| formula | space group | system | functional | remark | result |
|---|---|---|---|---|---|
| SrMg2In9 | P4/mmm | - | GGA-PBEsol | - | N(E) within ~0.4 eV of EF 0.454 states/eV per atom |
| ZrZn₃ | P6₃/mmc, no. 194 | tungsten replacing zirconium, site fraction 1/6 | EV93 | - | N(E) within ~0.4 eV of EF 0.403 states/eV per atom |
| HfZr3Ti4N4 | Pm | neutral Zr interstitial, 24-atom cell | GGA-PBEsol | doubtful: the average over energy may be far from the value at the Fermi level itself, and can even change the other way | N(E) within ~0.4 eV of EF 0.537 states/eV per atom |
| W₂VSnS₈ | Cm, no. 8 | molybdenum replacing tungsten (site 1 of 2), site fraction 1/4 | HSE06 hybrid DFT | - | N(E) within ~0.4 eV of EF 0.260 states/eV per atom |
| SrMg₂SnSi | I4mm, no. 107 | antimony replacing tin, site fraction 1/5 | HSE06 hybrid DFT | - | N(E) within ~0.4 eV of EF 0.261 states/eV per atom |
| Pd2Au3Cu | C2/m | neutral Au-on-Cu antisite, 36-atom cell | GGA-PBEsol | - | N(E) within ~0.4 eV of EF 0.459 states/eV per atom |
| G-phase Ti₆Ni₇Al₁₆ | - | - | AM05 | - | N(E) within ~0.4 eV of EF 0.441 states/eV per atom |
| Ti₁₁Sb₅ | C2, no. 5 | neutral boron interstitial defect, supercell size: 32 atoms | GGA-PBEsol | - | N(E) within ~0.4 eV of EF 0.990 states/eV per atom |
| Ca3Ta3WN7Cl | Cm | middle pair | r2SCAN meta-GGA | - | N(E) within ~0.4 eV of EF 0.200 states/eV per atom |
| Y₄ZnN₃ | P6₃/mmc, no. 194 | neutral hydrogen interstitial defect, supercell size: 48 atoms | GGA-PBEsol | - | N(E) within ~0.4 eV of EF 0.419 states/eV per atom |
| MgRhCo₂C | Pmmm, no. 47 | - | N12 | - | N(E) within ~0.4 eV of EF 0.762 states/eV per atom; spin polarisation in the vicinity of the Fermi level -35.66 %; highest spin moment of any atom 0.535 μ_B |
| YbOs₂Si₂ | I4/mmm, no. 139 | germanium replacing silicon, site fraction 1/10 | r2SCAN meta-GGA | - | N(E) within ~0.4 eV of EF 0.438 states/eV per atom |
| Pt₂NiCuAl₆ | Cm, no. 8 | - | HSE06 hybrid DFT | - | N(E) within ~0.4 eV of EF 0.166 states/eV per atom |
| NbW3Se6Te2 | P3m1 | - | DFT-LDA | - | N(E) within ~0.4 eV of EF 0.260 states/eV per atom |
| CoAlO₄ | Cmmm, no. 65 | - | GGA-PBEsol | - | N(E) within ~0.4 eV of EF 0.572 states/eV per atom; spin polarisation in the vicinity of the Fermi level -34.57 %; shear modulus (VRH average) 103.3 GPa; modulus of elasticity (Hill average) 267.7 GPa; highest spin moment of any atom 0.870 μ_B; ν (Hill average) 0.295 |
| Ba5Al6 | P-6m2 | neutral Ba interstitial, 33-atom cell | v2-sregTM | - | N(E) within ~0.4 eV of EF 0.613 states/eV per atom |
| Co₄AsSb₃ | Pmm2, no. 25 | gallium replacing antimony (site 2 of 3), site fraction 1/12 | r2SCAN meta-GGA | - | N(E) within ~0.4 eV of EF 0.661 states/eV per atom |
| CsNaCd₂Sb₂ | P3̄m1, no. 164 | arsenic replacing antimony, site fraction 1/8 | r2SCAN meta-GGA | - | N(E) within ~0.4 eV of EF 0.061 states/eV per atom |
| BiInNi2O6 | R3 | Pb substituting for Bi, 1 in 4 | HSE06 hybrid DFT | - | N(E) within ~0.4 eV of EF 0.082 states/eV per atom; spin polarisation in the vicinity of the Fermi level 99.89 %; net spin magnetic moment per cell 15 μ_B; highest spin moment of any atom 1.745 μ_B |
| La₂AlSi₂ | P4/mbm, no. 127 | neutral lanthanum-on-aluminum antisite defect, supercell size: 30 atoms | r2SCAN meta-GGA | - | N(E) within ~0.4 eV of EF 0.453 states/eV per atom |
| Ag2Al3 | R-3m | - | r2SCAN meta-GGA | - | N(E) within ~0.4 eV of EF 0.284 states/eV per atom |
| VMo₈ | I4/mmm, no. 139 | neutral vacant molybdenum site (next to 8 Mo), supercell size: 27 atoms | HSE06 hybrid DFT | - | N(E) within ~0.4 eV of EF 0.533 states/eV per atom |
| ScPtGa | P6̄2m, no. 189 | tungsten replacing scandium, with 16.7% tungsten | r2SCAN meta-GGA | - | N(E) within ~0.4 eV of EF 0.457 states/eV per atom |
| La₃Pd₂CuIn₃ | P31m, no. 157 | neutral palladium-on-indium antisite defect, supercell size: 27 atoms | AM05 | - | N(E) within ~0.4 eV of EF 0.619 states/eV per atom |